Calculated properties

Q: What does r2SCAN meta-GGA give for a neutral scandium-on-zirconium antisite defect in Sc<sub>4</sub>ZrCu in P4/mmm, no. 123 (24-atom simulation cell)?
A: The avg. 1NN radial relaxation around the defect (+ outward, − inward) is 0.013 Å and the largest displacement of a host atom is 0.019 Å.

Task: estimate the r2SCAN meta-GGA result for a neutral tantalum vacancy (6-fold site) in Zr<sub>2</sub>Ta<sub>4</sub>C<sub>5</sub>Si in Pm, no. 6 (24-atom simulation cell).
Answer: avg. 1NN radial relaxation around the defect (+ outward, − inward) 0.150 Å and largest displacement of a host atom 0.341 Å

Task: estimate the r2SCAN meta-GGA result for a neutral chromium vacancy in Ta<sub>5</sub>Cr in Cmmm, no. 65 (24-atom simulation cell).
Answer: avg. 1NN radial relaxation around the defect (+ outward, − inward) -0.075 Å and largest displacement of a host atom 0.116 Å

Q: What does r2SCAN meta-GGA give for a neutral aluminum vacancy (site 2 of 2) in Ba<sub>2</sub>RuAlO<sub>6</sub> in R-3m, no. 166 (40-atom simulation cell) (remark: not the ground state)?
A: The avg. 1NN radial relaxation around the defect (+ outward, − inward) is 0.116 Å and the largest displacement of a host atom is 0.244 Å.

Q: What does r2SCAN meta-GGA give for a neutral Ag vacancy in Ba2AgB2O6 in C2/m (66-atom cell)?
A: The avg. 1NN radial relaxation around the defect (+ outward, − inward) is 0.320 Å and the largest displacement of a host atom is 0.335 Å.

Task: estimate the r2SCAN meta-GGA result for a neutral phosphorus vacancy (next to 6 Ir and 3 Mg) in MgIrP in P31m, no. 157 (27-atom simulation cell).
Answer: avg. 1NN radial relaxation around the defect (+ outward, − inward) -0.063 Å and largest displacement of a host atom 0.666 Å

Task: estimate the r2SCAN meta-GGA result for a neutral germanium vacancy (site 6 of 7) in Ge<sub>7</sub>Si<sub>4</sub>C in Cm, no. 8 (36-atom simulation cell).
Answer: avg. 1NN radial relaxation around the defect (+ outward, − inward) -0.347 Å and largest displacement of a host atom 0.512 Å

Task: estimate the DFT (PBEsol) result for a neutral magnesium-on-indium antisite defect in MgIn<sub>2</sub> in I4/mmm, no. 139 (27-atom simulation cell).
Answer: avg. 1NN radial relaxation around the defect (+ outward, − inward) -0.018 Å and largest displacement of a host atom 0.078 Å